breakdown of Mo(PF3)6 already adsorbed on molybdenum (110) into Mo(PF3)5* and PF3* by harmonic transition-state theory on RPBE//rev-vdW-DF2 (remark: only an estimate, as no saddle converged; a reactant or product has no intact minimum; further bonds break past the saddle) → reactive sticking coefficient at 300 °C (log10) -28.6
transfer of one hydrogen atom from a ligand of adsorbed Ru(acac)3 onto the Ru(10-11) surface to leave adsorbed Ru(CH3C(O)CHC(CH2)O)(acac)2, acac: acetylacetonate by harmonic transition-state theory on optB88-vdW//rev-vdW-DF2 (remark: the same calculation in rev-vdW-DF2 missed its lab check on barriers; the barrier may be far too high, as the path may not begin at the reactant's lowest pose) → reactive sticking coefficient at 300 °C (log10) 0.0